Relaxed structures from a DFT study of the reaction O-Ti(C5H5)(NMe2)2* + H2O → O-Ti(C5H5)(NMe2)(OH)* + HNMe2 (co-reactant's ligand exchange; following O-H* + TiCp(NMe2)3 → O-Ti(C5H5)(NMe2)2* + HNMe2; the grafted Ti is bonded to one O of the surface) on α-cristobalite SiO2(101) with 4.9 single silanols per nm²

They can include metastable forms, forms that only their symmetry keeps from distorting, and reference structures, such as a clean host or a free molecule. Many lattices were held, and may come from another functional. Learned potentials proposed many of the starting structures, and made any amorphous part.

A slab (9 C, 32 H, 2 N, 64 O, 32 Si and 1 Ti atoms), relaxed in r2SCAN+rVV10 with the first 40 atoms held:
140
Lattice="12.8567 0 0 -2.0524 12.6918 0 0 0 25" pbc="T T F"
H 7.08 2.814 6
H 3.353 5.987 6
H -0.375 9.16 6
H 8.755 12.333 6
H 1.73 0.184 6.474
H 10.859 3.357 6.474
H 7.132 6.53 6.474
H 3.405 9.703 6.474
O 5.86 1.102 7.332
O 2.133 4.275 7.332
O 11.262 7.448 7.332
O 7.535 10.621 7.332
Si 6.589 2.542 7.355
Si 2.862 5.715 7.355
Si -0.866 8.888 7.355
Si 8.264 12.061 7.355
Si 2.254 0.294 7.843
O 9.266 0.518 7.774
Si 11.383 3.467 7.843
O 5.539 3.691 7.774
Si 7.656 6.64 7.843
O 1.812 6.864 7.774
Si 3.929 9.813 7.843
O 10.942 10.037 7.774
O 0 2.816 7.898
O 9.129 5.989 7.898
O 5.402 9.162 7.898
O 1.675 12.335 7.898
Si 5.232 0.017 8.345
O 2.383 1.84 8.29
Si 1.505 3.19 8.345
O 11.512 5.013 8.29
Si 10.634 6.363 8.345
O 7.785 8.186 8.29
Si 6.907 9.536 8.345
O 4.058 11.358 8.29
O 7.806 2.577 8.414
O 4.078 5.75 8.414
O 0.351 8.923 8.414
O 9.48 12.096 8.414
Si 9.109 1.722 8.85
Si 10.778 11.238 8.85
O 10.409 2.678 8.865
Si 5.376 4.891 8.862
O 6.681 5.845 8.866
Si 1.649 8.065 8.855
O 2.956 9.017 8.867
O -0.774 12.19 8.866
O 1.541 3.88 9.795
O 10.664 7.006 9.823
O 6.96 10.164 9.825
O 5.22 0.618 9.851
O 10.549 10.661 10.34
O 8.93 1.157 10.351
O 5.181 4.335 10.372
O 1.441 7.499 10.356
O 0.132 2.155 11.154
Si 0.877 3.595 11.227
O 9.171 5.359 11.22
O 5.471 8.503 11.22
Si 4.606 0.383 11.331
Si 9.984 6.761 11.258
Si 6.268 9.917 11.253
O 1.757 11.666 11.352
O 5.264 11.143 11.546
O -0.185 4.764 11.575
O 8.983 7.981 11.595
O 3.604 1.595 11.704
Si 9.42 1.387 11.879
Si 5.641 4.529 11.918
Si 1.905 7.689 11.896
Si 11.055 10.87 11.863
O 10.901 0.799 12.12
O 3.387 7.086 12.117
O -0.349 10.211 12.064
O 7.123 3.933 12.156
O -1.659 12.441 12.227
Si 12.458 1.154 12.32
O 9.514 2.954 12.259
O 2.043 3.638 12.335
O 5.758 6.099 12.308
O 2.013 9.235 12.335
O 5.805 0.393 12.424
Si 8.669 4.324 12.37
O 11.137 6.754 12.395
Si 4.926 7.48 12.362
O 7.408 9.926 12.402
Si 1.174 10.62 12.453
Si -0.404 5.874 12.735
Si 5.098 12.24 12.732
O 8.384 0.589 12.823
Si 3.318 2.75 12.81
O 0.87 6.867 12.837
Si 8.747 9.091 12.751
O 9.995 10.119 12.839
O 4.609 3.736 12.882
O -0.143 1.901 13.751
O 8.908 5.029 13.826
O 5.104 8.22 13.813
O 1.306 11.239 13.921
H 0.794 1.977 14.018
O -0.747 5.13 14.146
H 4.88 10.5 14.089
O 2.806 2.155 14.217
H -0.446 4.215 14.232
H 9.82 4.986 14.152
H 8.718 7.426 14.246
H 5.999 8.21 14.182
O 8.453 8.352 14.175
O 5.004 11.457 14.152
H 1.377 0.034 14.783
H 3.175 1.427 14.825
H 10.72 11.733 14.758
H 2.849 8.898 14.957
H 5.541 0.369 15.198
C -1.374 12.17 15.413
H 5.132 1.982 15.811
Ti 1.166 11.282 15.785
C 2.552 9.366 15.885
C 5.059 0.903 16.018
H 0.179 0.197 16.078
N 3.66 0.503 16.141
H 10.497 9.879 16.131
H 4.129 10.912 16.187
N -0.682 11.137 16.168
H 0.645 8.332 16.372
C 3.234 10.42 16.537
C 1.39 9.072 16.631
C -1.636 10.291 16.848
H 5.629 0.708 16.941
H 3.062 2.304 17.065
C 3.028 1.219 17.242
H 1.982 0.923 17.347
H -1.15 9.46 17.355
H 10.648 10.864 17.593
C 2.5 10.769 17.694
C 1.363 9.94 17.753
H 3.536 1.026 18.199
H 2.748 11.559 18.389
H 0.593 9.987 18.51

A slab (9 C, 32 H, 2 N, 64 O, 32 Si and 1 Ti atoms), relaxed in r2SCAN+rVV10 with the first 40 atoms held:
140
Lattice="12.8567 0 0 -2.0524 12.6918 0 0 0 25" pbc="T T F"
H 7.08 2.814 6
H 3.353 5.987 6
H -0.375 9.16 6
H 8.755 12.333 6
H 1.73 0.184 6.474
H 10.859 3.357 6.474
H 7.132 6.53 6.474
H 3.405 9.703 6.474
O 5.86 1.102 7.332
O 2.133 4.275 7.332
O 11.262 7.448 7.332
O 7.535 10.621 7.332
Si 6.589 2.542 7.355
Si 2.862 5.715 7.355
Si -0.866 8.888 7.355
Si 8.264 12.061 7.355
Si 2.254 0.294 7.843
O 9.266 0.518 7.774
Si 11.383 3.467 7.843
O 5.539 3.691 7.774
Si 7.656 6.64 7.843
O 1.812 6.864 7.774
Si 3.929 9.813 7.843
O 10.942 10.037 7.774
O 0 2.816 7.898
O 9.129 5.989 7.898
O 5.402 9.162 7.898
O 1.675 12.335 7.898
Si 5.232 0.017 8.345
O 2.383 1.84 8.29
Si 1.505 3.19 8.345
O 11.512 5.013 8.29
Si 10.634 6.363 8.345
O 7.785 8.186 8.29
Si 6.907 9.536 8.345
O 4.058 11.358 8.29
O 7.806 2.577 8.414
O 4.078 5.75 8.414
O 0.351 8.923 8.414
O 9.48 12.096 8.414
Si 10.777 11.238 8.849
Si 9.109 1.722 8.85
O 10.409 2.678 8.866
Si 5.376 4.891 8.862
O 6.681 5.845 8.867
Si 1.649 8.065 8.855
O 2.956 9.017 8.867
O -0.773 12.19 8.867
O 1.542 3.878 9.796
O 10.665 7.003 9.825
O 6.961 10.163 9.825
O 5.223 0.617 9.851
O 10.543 10.661 10.338
O 8.929 1.159 10.353
O 5.181 4.335 10.373
O 1.44 7.497 10.354
O 0.131 2.152 11.153
Si 0.877 3.592 11.228
O 9.173 5.354 11.222
O 5.474 8.499 11.219
Si 4.607 0.381 11.331
Si 9.985 6.756 11.259
Si 6.27 9.914 11.252
O 1.756 11.666 11.352
O 5.264 11.139 11.546
O -0.183 4.762 11.576
O 8.984 7.976 11.596
O 3.606 1.595 11.703
Si 9.418 1.384 11.881
Si 5.641 4.528 11.919
Si 1.905 7.687 11.894
Si 11.053 10.867 11.86
O 10.9 0.796 12.121
O 3.387 7.085 12.116
O -0.351 10.206 12.053
O 7.121 3.931 12.159
O -1.661 12.437 12.227
Si 12.457 1.15 12.319
O 9.512 2.95 12.266
O 2.042 3.632 12.338
O 5.757 6.096 12.311
O 2.012 9.234 12.33
O 5.805 0.39 12.425
Si 8.667 4.321 12.373
O 11.136 6.748 12.398
Si 4.927 7.479 12.361
O 7.408 9.923 12.403
Si 1.169 10.616 12.447
Si -0.401 5.871 12.737
Si 5.097 12.235 12.733
O 8.385 0.582 12.824
Si 3.319 2.746 12.811
O 0.87 6.867 12.836
Si 8.748 9.087 12.751
O 9.996 10.115 12.839
O 4.608 3.735 12.883
O -0.144 1.897 13.752
O 8.905 5.029 13.827
O 5.107 8.221 13.811
O 1.288 11.232 13.916
H 0.793 1.971 14.019
O -0.738 5.125 14.148
H 4.89 10.491 14.083
O 2.81 2.147 14.219
H -0.441 4.208 14.23
H 9.816 4.983 14.155
H 8.72 7.424 14.247
H 6.001 8.205 14.18
O 8.452 8.349 14.175
O 5 11.449 14.15
H 1.357 0.018 14.784
H 3.175 1.414 14.817
H 10.696 11.723 14.756
H 2.786 8.853 14.928
H 5.537 0.337 15.225
C -1.396 12.156 15.412
H 5.122 1.95 15.832
Ti 1.139 11.256 15.781
C 2.501 9.319 15.861
C 5.045 0.872 16.04
H 0.16 0.184 16.079
N 3.645 0.47 16.147
H 10.455 9.878 16.149
H 4.095 10.852 16.154
N -0.709 11.118 16.166
H 0.59 8.302 16.363
C 3.199 10.366 16.509
C 1.344 9.034 16.617
C 11.191 10.285 16.857
H 5.605 0.676 16.968
H 3.019 2.265 17.066
C 3 1.18 17.245
H 1.959 0.87 17.349
H -1.183 9.451 17.362
H 10.633 10.867 17.607
C 1.335 9.899 17.743
C 2.479 10.719 17.674
H 3.51 0.996 18.204
H 2.742 11.503 18.37
H 0.574 9.949 18.507

A slab (7 C, 27 H, 1 N, 65 O, 32 Si and 1 Ti atoms), relaxed in r2SCAN+rVV10 with the first 40 atoms held:
133
Lattice="12.8567 0 0 -2.0524 12.6918 0 0 0 25" pbc="T T F"
H 7.08 2.814 6
H 3.353 5.987 6
H -0.375 9.16 6
H 8.755 12.333 6
H 1.73 0.184 6.474
H 10.859 3.357 6.474
H 7.132 6.53 6.474
H 3.405 9.703 6.474
O 5.86 1.102 7.332
O 2.133 4.275 7.332
O 11.262 7.448 7.332
O 7.535 10.621 7.332
Si 6.589 2.542 7.355
Si 2.862 5.715 7.355
Si -0.866 8.888 7.355
Si 8.264 12.061 7.355
Si 2.254 0.294 7.843
O 9.266 0.518 7.774
Si 11.383 3.467 7.843
O 5.539 3.691 7.774
Si 7.656 6.64 7.843
O 1.812 6.864 7.774
Si 3.929 9.813 7.843
O 10.942 10.037 7.774
O 0 2.816 7.898
O 9.129 5.989 7.898
O 5.402 9.162 7.898
O 1.675 12.335 7.898
Si 5.232 0.017 8.345
O 2.383 1.84 8.29
Si 1.505 3.19 8.345
O 11.512 5.013 8.29
Si 10.634 6.363 8.345
O 7.785 8.186 8.29
Si 6.907 9.536 8.345
O 4.058 11.358 8.29
O 7.806 2.577 8.414
O 4.078 5.75 8.414
O 0.351 8.923 8.414
O 9.48 12.096 8.414
Si 10.772 11.237 8.845
Si 9.111 1.72 8.854
O 10.409 2.679 8.865
Si 5.379 4.893 8.855
O 6.681 5.849 8.865
Si 1.65 8.065 8.853
O 2.954 9.02 8.867
O -0.773 12.184 8.87
O 5.228 0.622 9.846
O 1.535 3.835 9.82
O 10.683 7.015 9.817
O 6.929 10.184 9.824
O 1.461 7.48 10.349
O 10.486 10.651 10.321
O 8.96 1.151 10.361
O 5.2 4.328 10.358
O 9.247 5.309 11.191
Si 10.015 6.733 11.249
O 5.491 8.508 11.228
Si 4.615 0.399 11.328
O 0.175 2.107 11.25
Si 0.904 3.556 11.272
Si 6.285 9.921 11.274
O 1.777 11.676 11.356
O -0.158 4.729 11.616
O 8.972 7.914 11.593
O 3.619 1.617 11.691
O 5.274 11.119 11.656
Si 11.059 10.795 11.822
Si 9.463 1.364 11.889
Si 5.698 4.535 11.888
Si 1.943 7.672 11.883
O -0.334 10.124 11.872
O 10.936 0.757 12.146
O 7.175 3.925 12.113
O 3.424 7.071 12.111
O -1.632 12.345 12.248
O 9.565 2.928 12.277
O 5.82 6.104 12.27
O 2.047 9.228 12.297
O 5.821 0.431 12.41
Si 12.502 1.066 12.383
O 2.073 3.63 12.379
Si 8.721 4.3 12.352
O 11.171 6.747 12.383
Si 4.963 7.468 12.36
O 7.458 9.917 12.389
Si 1.143 10.573 12.366
Si -0.372 5.873 12.742
Si 8.764 9.034 12.745
O 8.412 0.587 12.837
Si 3.381 2.773 12.811
O 0.907 6.86 12.831
O 10.052 10.012 12.828
Si 5.095 12.276 12.779
O 4.667 3.761 12.856
O 8.941 5.03 13.799
O 5.146 8.176 13.823
O -0.081 1.717 13.852
O 1.082 11.144 13.855
H 9.845 4.977 14.146
H 0.839 1.665 14.167
O -0.732 5.18 14.175
H 8.696 7.374 14.239
H 6.048 8.17 14.177
O 8.433 8.302 14.163
O 2.998 2.173 14.256
H 4.833 10.657 14.285
O 4.908 11.618 14.259
H -0.309 4.335 14.371
H 3.604 1.555 14.736
H 3.1 9.079 15.024
H -1.466 10.868 14.958
H 10.466 12.306 15.415
H 5.384 0.288 15.502
O 4.429 0.365 15.623
Ti 1.293 11.542 15.635
H 0.553 8.594 15.677
C -1.623 11.598 15.755
C 2.58 9.497 15.876
N -0.391 12.292 16.068
C 1.23 9.238 16.223
H 10.836 11.065 16.634
C 3.097 10.42 16.804
H 4.088 10.852 16.79
H 0.768 1.3 16.913
C 1.521 0.538 17.161
H 2.466 1.051 17.354
C 0.922 9.988 17.382
C 2.071 10.733 17.732
H -0.033 10.014 17.89
H 1.194 0.039 18.089
H 2.148 11.441 18.547

A slab (7 C, 27 H, 1 N, 65 O, 32 Si and 1 Ti atoms), relaxed in r2SCAN+rVV10 with the first 40 atoms held:
133
Lattice="12.8567 0 0 -2.0524 12.6918 0 0 0 25" pbc="T T F"
H 7.08 2.814 6
H 3.353 5.987 6
H -0.375 9.16 6
H 8.755 12.333 6
H 1.73 0.184 6.474
H 10.859 3.357 6.474
H 7.132 6.53 6.474
H 3.405 9.703 6.474
O 5.86 1.102 7.332
O 2.133 4.275 7.332
O 11.262 7.448 7.332
O 7.535 10.621 7.332
Si 6.589 2.542 7.355
Si 2.862 5.715 7.355
Si -0.866 8.888 7.355
Si 8.264 12.061 7.355
Si 2.254 0.294 7.843
O 9.266 0.518 7.774
Si 11.383 3.467 7.843
O 5.539 3.691 7.774
Si 7.656 6.64 7.843
O 1.812 6.864 7.774
Si 3.929 9.813 7.843
O 10.942 10.037 7.774
O 0 2.816 7.898
O 9.129 5.989 7.898
O 5.402 9.162 7.898
O 1.675 12.335 7.898
Si 5.232 0.017 8.345
O 2.383 1.84 8.29
Si 1.505 3.19 8.345
O 11.512 5.013 8.29
Si 10.634 6.363 8.345
O 7.785 8.186 8.29
Si 6.907 9.536 8.345
O 4.058 11.358 8.29
O 7.806 2.577 8.414
O 4.078 5.75 8.414
O 0.351 8.923 8.414
O 9.48 12.096 8.414
Si 10.775 11.238 8.845
Si 9.11 1.72 8.853
O 10.41 2.679 8.865
Si 5.379 4.892 8.852
O 6.68 5.85 8.865
Si 1.649 8.064 8.852
O 2.953 9.019 8.868
O -0.773 12.187 8.87
O 5.231 0.649 9.831
O 1.547 3.834 9.822
O 10.688 7.015 9.817
O 6.9 10.168 9.837
O 5.203 4.3 10.345
O 1.444 7.472 10.342
O 10.514 10.65 10.324
O 8.964 1.149 10.358
O 0.186 2.105 11.241
O 9.248 5.313 11.187
Si 4.626 0.406 11.307
Si 0.915 3.551 11.272
Si 10.023 6.733 11.251
O 5.501 8.524 11.321
Si 6.297 9.935 11.318
O 1.829 11.659 11.322
O -0.146 4.721 11.619
O 8.99 7.918 11.603
O 3.592 1.591 11.684
O 5.312 11.142 11.732
Si 11.094 10.8 11.823
Si 9.48 1.365 11.882
Si 5.712 4.513 11.869
Si 1.954 7.647 11.869
O -0.294 10.14 11.89
O 10.951 0.748 12.13
O 7.189 3.899 12.095
O 3.425 7.015 12.059
O 5.832 6.08 12.234
O -1.604 12.352 12.246
O 9.595 2.933 12.26
Si 8.73 4.291 12.34
O 2.075 9.202 12.283
Si 1.204 10.563 12.341
O 5.833 0.484 12.377
Si 12.513 1.062 12.371
O 2.077 3.613 12.392
O 11.18 6.735 12.384
Si 4.951 7.427 12.383
O 7.502 9.929 12.4
Si -0.362 5.865 12.745
O 8.439 0.604 12.848
Si 3.392 2.757 12.8
O 4.683 3.733 12.84
O 0.915 6.854 12.832
Si 8.802 9.04 12.756
O 10.096 10.014 12.83
Si 5.091 12.328 12.816
O -0.077 1.712 13.846
O 8.935 5.015 13.793
O 1.202 11.17 13.825
O 5.029 8.008 13.897
H 9.84 4.976 14.139
H 0.844 1.661 14.154
O -0.713 5.17 14.18
H 8.679 7.366 14.224
H 5.888 8.296 14.226
O 8.521 8.318 14.187
O 3.03 2.155 14.257
O 4.823 11.737 14.301
H -0.31 4.311 14.354
H 3.648 1.56 14.729
H 4.039 12.122 14.728
H 3.099 9.033 14.986
H -1.334 10.696 14.968
H 10.532 12.134 15.244
H 0.52 8.58 15.622
Ti 1.319 11.482 15.62
O 4.515 0.294 15.673
C -1.557 11.486 15.689
C 2.57 9.429 15.844
N -0.367 12.252 16.008
C 1.21 9.201 16.179
H 5.071 0.55 16.414
H 10.867 11.015 16.587
H 0.649 1.26 16.669
C 3.102 10.321 16.792
H 4.109 10.715 16.78
C 1.447 0.581 17.003
H 2.348 1.177 17.168
C 0.912 9.942 17.349
C 2.078 10.65 17.719
H -0.045 9.982 17.851
H 1.128 0.15 17.967
H 2.167 11.33 18.557

A slab (7 C, 27 H, 1 N, 65 O, 32 Si and 1 Ti atoms), relaxed in r2SCAN+rVV10 with the first 40 atoms held:
133
Lattice="12.8567 0 0 -2.0524 12.6918 0 0 0 25" pbc="T T F"
H 7.08 2.814 6
H 3.353 5.987 6
H -0.375 9.16 6
H 8.755 12.333 6
H 1.73 0.184 6.474
H 10.859 3.357 6.474
H 7.132 6.53 6.474
H 3.405 9.703 6.474
O 5.86 1.102 7.332
O 2.133 4.275 7.332
O 11.262 7.448 7.332
O 7.535 10.621 7.332
Si 6.589 2.542 7.355
Si 2.862 5.715 7.355
Si -0.866 8.888 7.355
Si 8.264 12.061 7.355
Si 2.254 0.294 7.843
O 9.266 0.518 7.774
Si 11.383 3.467 7.843
O 5.539 3.691 7.774
Si 7.656 6.64 7.843
O 1.812 6.864 7.774
Si 3.929 9.813 7.843
O 10.942 10.037 7.774
O 0 2.816 7.898
O 9.129 5.989 7.898
O 5.402 9.162 7.898
O 1.675 12.335 7.898
Si 5.232 0.017 8.345
O 2.383 1.84 8.29
Si 1.505 3.19 8.345
O 11.512 5.013 8.29
Si 10.634 6.363 8.345
O 7.785 8.186 8.29
Si 6.907 9.536 8.345
O 4.058 11.358 8.29
O 7.806 2.577 8.414
O 4.078 5.75 8.414
O 0.351 8.923 8.414
O 9.48 12.096 8.414
Si 9.103 1.721 8.845
Si 5.379 4.893 8.849
O 10.411 2.67 8.868
O 6.682 5.849 8.865
Si 1.652 8.065 8.851
O 2.954 9.021 8.867
Si 10.773 11.238 8.853
O -0.774 12.186 8.869
O 5.24 0.63 9.843
O 1.555 3.798 9.84
O 10.702 6.991 9.831
O 6.942 10.188 9.821
O 8.862 1.161 10.338
O 5.196 4.316 10.343
O 1.476 7.469 10.344
O 10.508 10.669 10.341
O 9.314 5.232 11.189
O 5.553 8.459 11.2
Si 4.644 0.379 11.327
O 0.211 2.082 11.311
Si 0.966 3.515 11.312
Si 10.06 6.666 11.268
Si 6.321 9.884 11.272
O 1.807 11.657 11.322
O 9.006 7.829 11.638
O 3.653 1.585 11.73
O -0.094 4.694 11.657
O 5.289 11.051 11.685
Si 9.456 1.301 11.835
O 10.923 0.643 11.889
Si 5.738 4.501 11.857
Si 1.999 7.67 11.863
O -0.304 10.134 11.885
Si 11.079 10.783 11.851
O 7.213 3.86 12.024
O 3.475 7.053 12.077
O 5.883 6.066 12.248
O 9.606 2.85 12.297
Si 8.749 4.22 12.326
Si 5.022 7.427 12.335
O 2.09 9.223 12.273
O -1.663 12.32 12.346
O 5.859 0.388 12.401
Si 12.427 1.018 12.358
O 2.125 3.58 12.432
O 11.211 6.654 12.412
O 7.506 9.873 12.372
Si 1.186 10.571 12.358
O 8.454 0.521 12.83
O 4.724 3.747 12.844
Si -0.285 5.856 12.762
O 0.975 6.863 12.832
Si 8.797 8.981 12.756
O 10.094 9.944 12.834
Si 5.123 12.228 12.785
Si 3.451 2.738 12.862
O 8.899 4.952 13.784
O 5.199 8.132 13.798
O 1.17 11.145 13.84
O 12.463 1.62 13.867
H 12.32 2.565 13.981
H 9.739 4.818 14.239
O -0.533 5.171 14.23
H 6.101 8.144 14.151
O 8.44 8.275 14.183
O 3.196 2.185 14.341
H 8.694 7.347 14.267
H 4.792 10.65 14.319
O 4.951 11.601 14.281
H 3.793 1.532 14.767
H 0.227 5.12 14.816
H 3.2 9.002 14.913
H -1.329 10.819 15.074
H 10.684 12.354 15.335
H 5.557 0.111 15.467
H 0.625 8.549 15.482
O 4.616 0.243 15.649
Ti 1.412 11.483 15.64
C 2.671 9.384 15.776
C -1.479 11.635 15.787
C 1.308 9.138 16.082
N -0.223 12.28 16.103
H 1.062 1.467 16.601
H 10.902 11.217 16.689
C 3.19 10.236 16.768
H 4.191 10.644 16.802
C 1.7 0.684 17.035
H 2.675 1.126 17.248
C 0.994 9.821 17.279
C 2.152 10.521 17.691
H 0.031 9.842 17.768
H 1.244 0.357 17.984
H 2.228 11.176 18.549

A slab (7 C, 27 H, 1 N, 65 O, 32 Si and 1 Ti atoms), relaxed in r2SCAN+rVV10 with the first 40 atoms held:
133
Lattice="12.8567 0 0 -2.0524 12.6918 0 0 0 25" pbc="T T F"
H 7.08 2.814 6
H 3.353 5.987 6
H -0.375 9.16 6
H 8.755 12.333 6
H 1.73 0.184 6.474
H 10.859 3.357 6.474
H 7.132 6.53 6.474
H 3.405 9.703 6.474
O 5.86 1.102 7.332
O 2.133 4.275 7.332
O 11.262 7.448 7.332
O 7.535 10.621 7.332
Si 6.589 2.542 7.355
Si 2.862 5.715 7.355
Si -0.866 8.888 7.355
Si 8.264 12.061 7.355
Si 2.254 0.294 7.843
O 9.266 0.518 7.774
Si 11.383 3.467 7.843
O 5.539 3.691 7.774
Si 7.656 6.64 7.843
O 1.812 6.864 7.774
Si 3.929 9.813 7.843
O 10.942 10.037 7.774
O 0 2.816 7.898
O 9.129 5.989 7.898
O 5.402 9.162 7.898
O 1.675 12.335 7.898
Si 5.232 0.017 8.345
O 2.383 1.84 8.29
Si 1.505 3.19 8.345
O 11.512 5.013 8.29
Si 10.634 6.363 8.345
O 7.785 8.186 8.29
Si 6.907 9.536 8.345
O 4.058 11.358 8.29
O 7.806 2.577 8.414
O 4.078 5.75 8.414
O 0.351 8.923 8.414
O 9.48 12.096 8.414
Si 5.379 4.89 8.849
Si 10.775 11.239 8.849
Si 9.109 1.721 8.851
O 10.41 2.677 8.865
O 6.679 5.85 8.865
Si 1.651 8.063 8.855
O 2.952 9.022 8.868
O -0.771 12.186 8.87
O 5.224 0.619 9.84
O 1.572 3.844 9.817
O 10.691 7.018 9.815
O 6.89 10.185 9.831
O 5.205 4.277 10.333
O 1.466 7.471 10.35
O 10.512 10.682 10.342
O 8.942 1.153 10.353
O 0.214 2.089 11.188
O 9.236 5.331 11.189
Si 4.641 0.411 11.329
Si 0.93 3.543 11.259
Si 10.029 6.741 11.252
O 5.489 8.548 11.304
Si 6.289 9.957 11.315
O 1.846 11.669 11.437
O -0.145 4.701 11.601
O 9.013 7.939 11.605
O 3.607 1.607 11.664
Si 11.089 10.825 11.846
O 5.31 11.162 11.755
Si 9.478 1.377 11.866
Si 5.718 4.507 11.852
Si 1.964 7.638 11.882
O -0.299 10.165 11.893
O 10.953 0.753 12.072
O 7.192 3.889 12.093
O 3.444 7.033 12.1
O 9.609 2.946 12.237
O 5.854 6.082 12.167
Si 12.502 1.09 12.336
Si 8.73 4.296 12.334
O 2.056 9.189 12.315
O -1.61 12.375 12.294
O 5.862 0.536 12.375
O 2.07 3.592 12.405
O 11.194 6.727 12.376
Si 4.987 7.429 12.368
O 7.505 9.946 12.384
Si 1.187 10.55 12.407
Si -0.358 5.839 12.734
Si 3.406 2.755 12.795
O 4.678 3.756 12.834
O 0.927 6.82 12.831
Si 8.8 9.06 12.754
O 10.091 10.035 12.849
Si 5.101 12.36 12.833
O 8.462 0.622 12.857
O -0.152 1.835 13.78
O 8.937 5.008 13.793
O 5.168 7.98 13.883
O 1.135 11.071 13.926
H 0.765 1.881 14.091
H 9.843 4.969 14.134
O 3.073 2.117 14.244
H -0.426 4.201 14.248
O -0.713 5.12 14.156
H 8.708 7.393 14.236
H 6.07 8.159 14.181
O 8.469 8.326 14.172
O 4.821 11.797 14.321
H 3.659 1.447 14.663
H 1.674 0.07 14.831
H 4.047 12.199 14.764
H 3.845 9.53 14.908
H 1.511 8.216 15.072
H -1.884 12.128 15.498
O 4.513 0.14 15.601
C 3.16 9.555 15.742
Ti 1.47 11.178 15.727
C 1.932 8.861 15.832
C -0.906 12.555 15.763
H 0.976 0.819 16.281
H 4.828 0.574 16.401
N -0.146 11.637 16.601
C 3.311 10.325 16.919
C 1.318 9.212 17.054
H 4.144 10.981 17.133
H 0.353 8.868 17.394
H 11.04 10.783 17.556
C 2.174 10.119 17.731
C -0.887 11.319 17.799
H -1.174 12.24 18.326
H -0.304 10.707 18.485
H 1.979 10.589 18.685

A slab (7 C, 27 H, 1 N, 65 O, 32 Si and 1 Ti atoms), relaxed in r2SCAN+rVV10 with the first 40 atoms held:
133
Lattice="12.8567 0 0 -2.0524 12.6918 0 0 0 25" pbc="T T F"
H 7.08 2.814 6
H 3.353 5.987 6
H -0.375 9.16 6
H 8.755 12.333 6
H 1.73 0.184 6.474
H 10.859 3.357 6.474
H 7.132 6.53 6.474
H 3.405 9.703 6.474
O 5.86 1.102 7.332
O 2.133 4.275 7.332
O 11.262 7.448 7.332
O 7.535 10.621 7.332
Si 6.589 2.542 7.355
Si 2.862 5.715 7.355
Si -0.866 8.888 7.355
Si 8.264 12.061 7.355
Si 2.254 0.294 7.843
O 9.266 0.518 7.774
Si 11.383 3.467 7.843
O 5.539 3.691 7.774
Si 7.656 6.64 7.843
O 1.812 6.864 7.774
Si 3.929 9.813 7.843
O 10.942 10.037 7.774
O 0 2.816 7.898
O 9.129 5.989 7.898
O 5.402 9.162 7.898
O 1.675 12.335 7.898
Si 5.232 0.017 8.345
O 2.383 1.84 8.29
Si 1.505 3.19 8.345
O 11.512 5.013 8.29
Si 10.634 6.363 8.345
O 7.785 8.186 8.29
Si 6.907 9.536 8.345
O 4.058 11.358 8.29
O 7.806 2.577 8.414
O 4.078 5.75 8.414
O 0.351 8.923 8.414
O 9.48 12.096 8.414
Si 9.11 1.722 8.849
Si 10.773 11.238 8.849
O 10.41 2.68 8.864
Si 5.379 4.892 8.854
O 6.68 5.849 8.866
Si 1.65 8.066 8.851
O 2.955 9.018 8.869
O -0.773 12.184 8.87
O 5.277 0.624 9.841
O 1.549 3.827 9.826
O 10.683 7.015 9.818
O 6.893 10.155 9.84
O 8.955 1.153 10.35
O 1.445 7.481 10.345
O 10.49 10.668 10.333
O 5.192 4.319 10.354
O 0.159 2.091 11.22
O 9.199 5.345 11.184
Si 10.002 6.748 11.248
Si 4.632 0.363 11.297
Si 0.899 3.532 11.266
Si 6.28 9.954 11.319
O 1.785 11.644 11.268
O 5.482 8.539 11.363
O 3.609 1.58 11.61
O -0.159 4.705 11.61
O 8.989 7.949 11.595
O 5.295 11.172 11.692
Si 11.057 10.816 11.839
Si 9.445 1.394 11.875
Si 5.681 4.516 11.886
Si 1.917 7.667 11.88
O -0.333 10.155 11.893
O 10.909 0.763 12.136
O 7.161 3.915 12.115
O 3.391 7.052 12.111
O 9.582 2.966 12.231
Si 8.705 4.314 12.34
O 5.781 6.081 12.278
O 2.014 9.218 12.312
Si 1.159 10.6 12.344
O -1.648 12.365 12.276
O 5.769 0.392 12.444
Si 12.469 1.077 12.37
O 2.055 3.564 12.399
O 11.159 6.724 12.383
Si 4.923 7.442 12.414
O 7.486 9.958 12.398
Si -0.387 5.843 12.738
O 8.375 0.677 12.828
Si 3.385 2.705 12.751
O 4.646 3.714 12.839
O 0.885 6.839 12.82
Si 8.773 9.056 12.76
Si 5.097 12.315 12.843
O 10.073 10.021 12.854
O -0.128 1.773 13.827
O 8.921 5.031 13.794
O 1.181 11.259 13.806
O 5.023 8.024 13.942
H 0.795 1.758 14.122
H 9.821 4.975 14.148
H -0.531 8.781 14.139
O 3.046 1.994 14.179
O -0.724 5.134 14.167
H 8.695 7.385 14.242
O 8.438 8.313 14.168
H -0.413 4.227 14.286
H 5.916 8.223 14.26
O 5.062 11.737 14.334
H 3.504 1.167 14.387
H 4.38 11.09 14.623
H 3.749 9.123 14.957
C -0.137 8.936 15.134
H 1.517 7.46 15.264
O 3.323 9.946 15.25
Ti 1.619 10.56 15.495
C 0.935 8.245 15.728
H -1.398 10.616 15.873
C -0.594 9.914 16.054
H 1.938 0.139 16.262
N 1.868 12.161 16.495
H 3.084 1.378 16.789
C 2.815 0.318 16.891
C 1.146 8.791 17.018
H 3.882 11.775 16.967
H 5.424 0.765 17.183
C 0.19 9.812 17.227
C 3.057 12.41 17.291
H 1.925 8.501 17.71
H 2.526 0.148 17.941
H 0.096 10.423 18.113
H 2.868 12.228 18.361
